•N≡Ga3 dangling bond with an added H, near the interface of Si3N4 on GaN(1-100), 0.8 Å deep in GaN, measured from interface 1 by HSE06 (remark: one site in one model; a lower structure may be missing; not checked against measurements) -> binding energy (positive if bound) relative to interstitial H 5.3 Å into the GaN (Fermi level at the VBM of GaN) 0.87 eV, binding energy (positive if bound) relative to interstitial H 5.3 Å into the GaN (Fermi level at mid-gap of GaN) 3.45 eV, binding energy (positive if bound) relative to interstitial H 5.3 Å into the GaN (Fermi level at the CBM of GaN) 2.62 eV